crystal, symmetry, case, theory, remark, result
corundum (Al2O3), -, "yttrium substituting for aluminum, neutral", DFT-r2SCAN, -, minimum principal value of the onsite force-constant tensor Φ_ii of the yttrium atom 17.0 eV/Å²; on-site IFC of Y (intermediate axis) 32.8 eV/Å²; on-site IFC of Y (stiffest axis) 32.8 eV/Å²
corundum-type Ga2O3, -, "yttrium substituting for gallium, neutral", DFT-HSE06, -, minimum principal value of the onsite force-constant tensor Φ_ii of the yttrium atom 16.1 eV/Å²; on-site IFC of Y (intermediate axis) 24.6 eV/Å²; on-site IFC of Y (stiffest axis) 24.6 eV/Å²
wurtzite AlN, P63mc, "Y on Al's site, neutral", DFT-r2SCAN, -, minimum principal value of the onsite force-constant tensor Φ_ii of the yttrium atom 20.1 eV/Å²; on-site IFC of Y (intermediate axis) 24.6 eV/Å²; on-site IFC of Y (stiffest axis) 24.6 eV/Å²
cubic BAs, "F-43m, No. 216", "yttrium substituting for boron, neutral, Y relaxed off the site, like an interstitial beside a vacancy", DFT-PBEsol, "from a small supercell, whose images affect the defect strongly", minimum principal value of the onsite force-constant tensor Φ_ii of the yttrium atom 7.6 eV/Å²; on-site IFC of Y (intermediate axis) 22.6 eV/Å²; on-site IFC of Y (stiffest axis) 22.6 eV/Å²
bixbyite In2O3, "Ia-3, No. 206", "yttrium substituting for indium, C2-symmetric In site, neutral", DFT-HSE06, -, minimum principal value of the onsite force-constant tensor Φ_ii of the yttrium atom 14.4 eV/Å²; on-site IFC of Y (intermediate axis) 17.4 eV/Å²; on-site IFC of Y (stiffest axis) 19.1 eV/Å²
zinc-blende BN, -, "yttrium substituting for boron, neutral", DFT-r2SCAN, -, diagonal element of the isotropic on-site force-constant matrix of Y 37.9 eV/Å²
c-Si, -, "yttrium on a lattice site, charge -1, Y relaxed off the site", DFT-HSE06, "from a small supercell, whose images affect the defect strongly; rough, as an atom is too loosely held to be harmonic", minimum principal value of the onsite force-constant tensor Φ_ii of the yttrium atom 4.9 eV/Å²; on-site IFC of Y (intermediate axis) 4.9 eV/Å²; on-site IFC of Y (stiffest axis) 11.9 eV/Å²
ZnInGaO4, "R3m, No. 160", "yttrium substituting for indium, ordered model, neutral", DFT-PBEsol, its small supercell probably lowers the symmetry, minimum principal value of the onsite force-constant tensor Φ_ii of the yttrium atom 8.5 eV/Å²; on-site IFC of Y (intermediate axis) 17.0 eV/Å²; on-site IFC of Y (stiffest axis) 17.0 eV/Å²
C, Fd-3m, "Y on C's site, charge -1", DFT-r2SCAN, -, diagonal element of the isotropic on-site force-constant matrix of Y 34.7 eV/Å²
tetragonal rutile SnO2, -, "yttrium substituting for tin, charge -1", DFT-PBEsol, -, minimum principal value of the onsite force-constant tensor Φ_ii of the yttrium atom 10.9 eV/Å²; on-site IFC of Y (intermediate axis) 18.3 eV/Å²; on-site IFC of Y (stiffest axis) 22.3 eV/Å²